crystal & symmetry & case & functional & remark & computed energy gap [eV] \\
\hline
Li4Mg2SiGeO8 & Pm & on the lattice of Li4Cd2SiGeO8 & PBEsol & - & 3.80 \\
orthorhombic ordered InSe$_{0.125}$S$_{0.125}$Te$_{0.75}$ & Cmm2 & under 2 GPa & HSE03 & doubtful: the step to a band edge, which was taken from another method's bands, may not hold here & 0.00 \\
SrCaSn$_2$O$_6$ & P4/mmm, tetragonal & - & HSE06@PBE & - & 2.92 \\
CdP$_2$SnS$_6$ & - & freestanding sheet & PBEsol & - & 1.77 \\
Mo$_2$S$_3$Se & - & freestanding sheet, +1.2% biaxial strain in its plane & MS2 & - & 1.29 \\
Be$_{12}$Fe & I4/mmm, tetragonal & on the lattice of Be12Ti & LDA & - & 0.00 \\
Li$_2$SnMoO$_6$ & R$\bar{3}$, rhombohedral & - & HSE06 & - & 3.77 \\
AlWCO & P3m1, trigonal & - & r2SCAN & - & 0.00 \\
Ag2TaNbO6 & P4/mmm & - & PBE0@PBE & - & 4.10 \\
Sn$_2$S$_3$O$_{12}$ & R$\bar{3}$, rhombohedral & -3% biaxial strain in the (0001) plane, other dimensions held & HSE06@PBE & - & 4.37 \\
Sr2ZrTiO6 & Fm-3m & - & LDA & - & 2.41 \\
SnGeSi8 & R3m & -0.75% biaxial strain in the (0001) plane & LDA & - & 0.00 \\